Calculated properties

We ran r2SCAN+rVV10 with HSE06 band edges on ZrO2(100) (polar orthorhombic hafnia type) covered by RuAl(110) and found that its n-type Schottky barrier is 1.65 eV. We ran r2SCAN on cubic HfCdZn4 [F-43m, #216] (non-spin-polarized) and found that its mass per unit volume is 9.41 g cm⁻³, its E_coh is 2.22 eV/atom and its N(E_F) is 0.391 per eV per atom. We ran r2SCAN+rVV10 on Fd-3m YNi2(100) on Pm-3n V3Si(100) and found that its work of separation (WoS) is 4.03 J/m², its shortest film–substrate distance is 2.23 Å and its Φ(YNi2) − Φ(V3Si) is 0.235 eV. When TiN(100) on top of RbHoS2(10-14) is calculated with r2SCAN+rVV10 with HSE06 band edges (remark: this method failed a lab check: a barrier's change between two metals on one substrate; 4f levels left out), the n-type Schottky barrier is 0.519 eV and the p-type Schottky barrier is 2.64 eV. When FePt(101)/hexagonal MoS2(0001) is calculated with r2SCAN+rVV10, the shortest film–substrate distance is 2.36 Å and the interface dipole (ID) is 0.0833 eV. When P63/mmc Ru(10-10) on I4/mmm Sr2ZnN2(110) is calculated with r2SCAN+rVV10 with HSE06 band edges (remark: this method failed a lab check: a barrier's change between two metals on one substrate), the n-type Schottky barrier is -0.0441 eV and the p-type Schottky barrier is 1.66 eV. We ran r2SCAN on epsilon-dititanium nitride [P4_2/mnm, #136] and found that its energy released upon reaction with solid Ni is 0.59 eV per Ni atom and its weight gain in the first step of nickel uptake is 26.7 %. We ran r2SCAN on CrHf on amorphous ZrO2 (remark: a learned potential made the glass) and found that its Φ_m,vac (separated metal slab) is 3.64 eV and its work of separation W_sep without relaxation is 3.77 J/m². We ran r2SCAN+rVV10 on YbHg(100)/Cu2ZnGeS4(001) (remark: this method failed a lab check: work of separation) and found that its work of separation (WoS) is 2.44 J/m². When C2/m TaAs2(20-1) on Amm2 BaTiO3(010) is calculated with r2SCAN+rVV10 (remark: this method failed a lab check: work of separation), the work of separation (WoS) is 0.998 J/m². We ran r2SCAN+rVV10 on bcc W(110)/Sr2PdO3(001), coincidence cell 2 (remark: this method failed a lab check: work of separation) and found that its work of separation (WoS) is 1.81 J/m². When RbNdO2(10-14) deposited on GaAs(110) is calculated with r2SCAN+rVV10 with HSE06 band edges (remark: 4f levels left out), the VBO (RbNdO2 relative to GaAs) is -1.88 eV and the CBO (RbNdO2 relative to GaAs) is 1.60 eV. When Fm-3m Al(100) on I-42m NiSi3P4(100) is calculated with r2SCAN+rVV10 with HSE06 band edges (remark: this method failed a lab check: a barrier's change between two metals on one substrate), the n-type Schottky barrier is 0.521 eV and the p-type Schottky barrier is 0.391 eV. When CaAgP(10-10) deposited on BaSnO3(100) is calculated with r2SCAN+rVV10 with HSE06 band edges, the VBO (CaAgP relative to BaSnO3) is 3.17 eV and the CBO (CaAgP relative to BaSnO3) is 0.727 eV. When cubic Ca3AsBr3 [Pm-3m, #221] is calculated with r2SCAN, the mass per unit volume is 3.47 g cm⁻³, the E_hull (compound itself excluded from the hull) is 6 meV/atom and the E_coh is 3.92 eV/atom. When AgAuF4(101)/CuInS2(101), coincidence cell 2 is calculated with r2SCAN+rVV10, the work of separation (WoS) is 1.49 J/m², the shortest film–substrate distance is 1.99 Å and the interface dipole (ID) is 1.55 eV. When rhombohedral Mg2InSbO6 [R3, #146] is calculated with r2SCAN+rVV10, the W_ad on Ag(001) (r²SCAN+rVV10) is 1.52 J/m². We ran r2SCAN+rVV10 on trigonal GeO2(10-11)/rhombohedral Al2O3(01-12) and found that its work of separation (WoS) is 1.87 J/m², its shortest film–substrate distance is 1.78 Å and its interface dipole (ID) is 1.09 eV. When Fm-3m Xe(100) on Pm-3m BaSnO3(100) is calculated with r2SCAN+rVV10, the work of separation (WoS) is 0.238 J/m², the shortest film–substrate distance is 3.80 Å and the interface dipole (ID) is 0.115 eV. We ran r2SCAN+rVV10 with HSE06 band edges on Ca2ZnN2(001) deposited on InP(100), coincidence cell 2 and found that its VBO (Ca2ZnN2 relative to InP) is -0.299 eV and its CBO (Ca2ZnN2 relative to InP) is -0.0821 eV. We ran HSE06 with r2SCAN's spin-orbit shift on YOI on BiOBr and found that its theoretical band gap of BiOBr is 3.08 eV and its theoretical band gap of YOI is 4.44 eV. When Ta2N(11-2-1)/hexagonal NbN(10-10) is calculated with r2SCAN+rVV10, the work of separation (WoS) is 4.33 J/m², the shortest film–substrate distance is 2.01 Å and the Φ(Ta2N) − Φ(NbN) is -1.32 eV. When CaZn2P2(0001) deposited on CaF2(111) is calculated with r2SCAN+rVV10 with HSE06 band edges, the VBO (CaZn2P2 relative to CaF2) is 6.12 eV and the CBO (CaZn2P2 relative to CaF2) is -1.87 eV. When Al(111) on top of NdAlO3(10-11) is calculated with r2SCAN+rVV10 with HSE06 band edges (remark: this method failed a lab check: a barrier's change between two metals on one substrate; 4f levels left out), the n-type Schottky barrier is 1.35 eV and the p-type Schottky barrier is 4.33 eV.